DFT results

crystal & case & functional & remark & 0 K thermochemical limit for the reaction [eV] \\
\hline
gas-phase dissociative electron attachment e⁻ + NMe2Pr → CH2NMe2 + C2H5⁻ & parent molecule: N,N-dimethylpropylamine & B2GP-PLYP-D3(BJ)//ωB97X-D3(BJ) & not checked against measurements & 3.58 \\
gas-phase dissociative electron attachment e⁻ + GaMe(NH2) → Ga(NH2) + CH3⁻ & - & r²SCAN-D4//ωB97X-D3(BJ) & not checked against measurements & 1.24 \\
dissociative electron attachment to gas-phase NiOI yielding NiI⁻ + O & - & PBE0-D3(BJ)//ωB97X-D3(BJ) & not checked against measurements; a ground state's spin is unsure & 1.78 \\
gas-phase dissociative electron attachment e⁻ + Sc(vinyl)Cl2 → ScCl2 + C2H3⁻ & - & B2GP-PLYP-D3(BJ)//ωB97X-D3(BJ) & not checked against measurements & 3.10 \\